Computed values

the surface reaction AlH2Cl* → AlH2* + Cl* on the Al-terminated γ-TiAl(110) surface was studied in harmonic transition-state theory on RPBE//rev-vdW-DF2, where its log10 kb (s⁻¹ per site, unit coverages) at 300 °C equals 11.7 and its log10 of the fraction of gas-phase collisions with the surface that lead to reaction at 300 °C equals 0.0. Within harmonic transition-state theory on r2SCAN+rVV10//rev-vdW-DF2, the surface reaction SiH(ads) → H(ads) + Si(ads) on Ru(10-15) (remark: the same calculation in rev-vdW-DF2 missed its lab check on barriers) is found to have a log10 kb (s⁻¹ per site, unit coverages) at 300 °C of 9.2.